First-principles data

a bilayer of α-In2Se3-type In2S3 (fourfold side down) on α-In2Se3-type In2S3 (fourfold side up) midway between AcBbA BcCaB and AcBbA CaAbC stacking (under a vertical pressure of 4 GPa, sites lettered from the bottom, anions in capitals) was studied in optB86b-vdW (remark: not checked against measurements; a layer's own planes slip at some shifts, so it may keep its form only by symmetry), where its energy (enthalpy) relative to AcBbA BcCaB stacking equals 62.23 meV per unit cell and its vdW gap d_vdW (atomic plane to atomic plane) equals 2.640 angstrom.